Simulation summary

* aqueous Si-O scission with HF2⁻ as the etching species (Si(OSiH3)F2-OSiH3 cluster for SiO2), 1 further explicit water, etchant at 1 mol/L, a second alternative to the lowest path found, associative path: ωB97M-V/C-PCM//B3LYP-D4 (remark: this method missed its lab check; with so few waters the barrier may be far off) Gibbs free energy barrier at 25 °C (largest rise from the reactants or any preceding minimum) 46.6 kJ mol⁻¹
* OH⁻ attack on the Ge-O bond of Ge(OH)3-OH in water, 3 additional explicit H₂O, etchant at 1 mol L⁻¹, associative reaction path: ωB97M-V/C-PCM//B3LYP-D4 (remark: this method missed its lab check) Gibbs free energy barrier at 25 °C (largest rise from the reactants or any preceding minimum) 37.3 kJ mol⁻¹, log₁₀(k_TST/s⁻¹) per bond (25 °C, [etchant] = 1 M) 6.3
* the aqueous cleavage of the Si-N bond of Si(CH3)2(NH2)-NHSiH3 (a cluster model of SiCN) by water (helped by NH3), 3 further explicit waters, etchant at 1 mol/L, associative path: PBE0-D3(BJ)/SMD//B3LYP-D4 (remark: this method missed its lab check; ωB97M-V's Si-N barriers are far below those from measured etch rates) Gibbs free energy barrier at 25 °C (largest rise from the reactants or any preceding minimum) 84.6 kJ mol⁻¹, log₁₀(k_TST/s⁻¹) per bond (25 °C, [etchant] = 1 M) -2.0
* the aqueous cleavage of the Si-O bond of SiF3-OSi(OH)3 (a cluster model of SiO2) by water, 1 further explicit water, in pure water, associative path: r2SCAN-D4/SMD//B3LYP-D4 (remark: this method missed its lab check; the vibrations don't confirm a saddle) Gibbs free energy barrier at 25 °C (largest rise from the reactants or any preceding minimum) 41.3 kJ mol⁻¹, decadic logarithm of the Eyring–Polanyi rate per bond in s⁻¹ at 25 °C in neat water 5.6
* Y–O bond cleavage by HF in the yttrium silicate cluster model Y(OH)2(H2O)-OSi(OH)3 in aqueous solution, 1 M etchant, 3 more waters treated explicitly, bond from the metal to the incoming group forms first: ωB97M-V/C-PCM//B3LYP-D4 (remark: this method missed its lab check; the metal has fewer neighbors than in many solids, so may react far more easily than its film; the metal may hold too few waters; ωB97M-V's barriers on metals are below measured ones; forms with a further bridge, which can be much lower, were left out) Gibbs free energy barrier at 25 °C (largest rise from the reactants or any preceding minimum) 40.0 kJ mol⁻¹, log₁₀(k_TST/s⁻¹) per bond (25 °C, [etchant] = 1 M) 5.8
* reaction of Si(OH)3–GeH3 (model compound for SiGe) with HF and the H3O⁺ ion that cleaves the Si–Ge linkage in water, 3 additional explicit water molecules, 1 M preassociated etchant, associative pathway: r2SCAN-D4/SMD//B3LYP-D4 (remark: this method missed its lab check; ωB97M-V's barriers for Ge and SiGe are far above those from measured etch rates) Gibbs free energy barrier at 25 °C (largest rise from the reactants or any preceding minimum) 74.3 kJ mol⁻¹, log10 of the pseudo-first-order Eyring rate constant per bond in s⁻¹ at 25 °C and 1 mol/L preassociated etchant -0.2
* Si-C cleavage by F⁻(aq) in SiF3-CH2Si(OH)3 (cluster model for SiC or SiCO), 3 additional explicit H₂O, etchant at 1 mol L⁻¹, associative reaction path: PBE0-D3(BJ)/SMD//B3LYP-D4 (remark: this method missed its lab check) Gibbs energy of activation at 25 °C taken as the largest increase from the reactants or any preceding minimum on or off the reaction path 117.9 kJ mol⁻¹, log₁₀(k_TST/s⁻¹) per bond (25 °C, [etchant] = 1 M) -7.9
* aqueous-phase reaction of H2O with Si(OH)3-SiH2SiH3 (Si cluster model) that breaks the Si-Si bond, +3 explicit H2O, pure H2O, associative, not the lowest path found: PBE0-D3(BJ)/SMD//B3LYP-D4 (remark: this method missed its lab check) Gibbs free energy barrier at 25 °C (largest rise from the reactants or any preceding minimum) 92.7 kJ mol⁻¹
* Ti–O cleavage reaction TiF3–OSi(OH)3 + H2O2 in water (titanium silicate cluster model, O–O bond unbroken), 1 M etchant, 3 more waters treated explicitly, bond from the metal to the incoming group forms first: LC-ωPBE-D3(BJ)/SMD//B3LYP-D4 (remark: this method missed its lab check; the metal has fewer neighbors than in many solids, so may react far more easily than its film; the metal may hold too few waters; ωB97M-V's barriers on metals are below measured ones; forms with a further bridge, which can be much lower, were left out) Gibbs free energy barrier at 25 °C (largest rise from the reactants or any preceding minimum) 29.7 kJ mol⁻¹, log₁₀(k_TST/s⁻¹) per bond (25 °C, [etchant] = 1 M) 7.6
* the aqueous cleavage of the Ta-N bond of TaO(OH)2-NHTaO(OH)2 (a cluster model of the oxidised surface of a nitride of Ta) by HO2⁻ (keeping its O-O bond), 3 further explicit waters, etchant at 1 mol/L, a path on which the metal first binds the new group: ωB97M-V/SMD//B3LYP-D4 (remark: this method missed its lab check; the metal has fewer neighbors than in many solids, so may react far more easily than its film; the metal may hold too few waters; ωB97M-V's barriers on metals are below measured ones; forms with a further bridge, which can be much lower, were left out) Gibbs free energy barrier at 25 °C (largest rise from the reactants or any preceding minimum) 64.7 kJ mol⁻¹, log₁₀(k_TST/s⁻¹) per bond (25 °C, [etchant] = 1 M) 1.5
* aqueous Ge-O scission with OH⁻ as the etching species (Ge(OGeH3)(OH)2-OGeH3 cluster for GeO2), 3 additional explicit H₂O, etchant at 1 mol L⁻¹, associative reaction path: r2SCAN-D4/SMD//B3LYP-D4 (remark: this method missed its lab check) Gibbs free energy barrier at 25 °C (largest rise from the reactants or any preceding minimum) 32.3 kJ mol⁻¹, log₁₀(k_TST/s⁻¹) per bond (25 °C, [etchant] = 1 M) 7.1
* aqueous Cd(OH)(H2O)2-SeH + H3PO4 reaction (Cd–Se cleavage, CdSe cluster model), direct reaction in 1 M etchant without forming an adduct, 3 extra explicit solvent waters: r2SCAN-D4/SMD//B3LYP-D4 (remark: this method missed its lab check; the metal has fewer neighbors than in many solids, so may react far more easily than its film; the metal may hold too few waters; ωB97M-V's barriers on metals are below measured ones) Gibbs energy of activation at 25 °C taken as the largest increase from the reactants or any preceding minimum on or off the reaction path 48.8 kJ mol⁻¹, log₁₀(k_TST/s⁻¹) per bond (25 °C, [etchant] = 1 M) 4.2
* In–As bond oxidation in In(OH)2(H2O)-AsH2 (InAs cluster model) by aqueous Cl2, 3 more waters included explicitly, 1 mol dm⁻³ etchant, oxidation proceeds stepwise: ωB97M-V/SMD//B3LYP-D4 (remark: this method missed its lab check; another path, with a much lower barrier, may be taken instead; rough, as its top isn't a saddle; the metal has fewer neighbors than in many solids, so may react far more easily than its film; the metal may hold too few waters; ωB97M-V's barriers on metals are below measured ones) Gibbs free energy barrier at 25 °C (largest rise from the reactants or any preceding minimum) 5.9 kJ mol⁻¹, log₁₀(k_TST/s⁻¹) per bond (25 °C, [etchant] = 1 M) 11.8
* the aqueous oxidation of the Ge-Ge bond of Ge(OH)3-GeH3 (a cluster model of germanium) by H2O2 with HCl, 3 further explicit waters, etchant at 1 mol/L, its parts already together, multistep oxidation: ωB97M-V/C-PCM//B3LYP-D4 (remark: this method missed its lab check; a lower path may exist; ωB97M-V's barriers for Ge and SiGe are far above those from measured etch rates) Gibbs free energy barrier at 25 °C (largest rise from the reactants or any preceding minimum) 102.5 kJ mol⁻¹, log10 of the pseudo-first-order Eyring rate constant per bond in s⁻¹ at 25 °C and 1 mol/L preassociated etchant -5.2
* aqueous oxidation of the Si-Si bond of SiH2-SiH2 in the ring SiH2(SiH2)4 (a cluster model of amorphous silicon) by peracetic acid, 3 more waters included explicitly, 1 mol dm⁻³ etchant, oxidation proceeds stepwise: PBE0-D3(BJ)/SMD//B3LYP-D4 (remark: this method missed its lab check) Gibbs free energy barrier at 25 °C (largest rise from the reactants or any preceding minimum) 99.2 kJ mol⁻¹, log₁₀(k_TST/s⁻¹) per bond (25 °C, [etchant] = 1 M) -4.6
* aqueous oxidation of the Si-P bond of SiH2(OH)-PH2 (a cluster model of phosphorus-doped silicon) by ClO⁻, with 3 extra explicit solvent waters and 1 molar etchant, an alternative (concerted oxidation) to the lowest-lying pathway found: LC-ωPBE-D3(BJ)/SMD//B3LYP-D4 (remark: this method missed its lab check; only the oxidant's O transfer was searched, and its Cl transfer may be much faster) Gibbs free energy barrier at 25 °C (largest rise from the reactants or any preceding minimum) 69.5 kJ mol⁻¹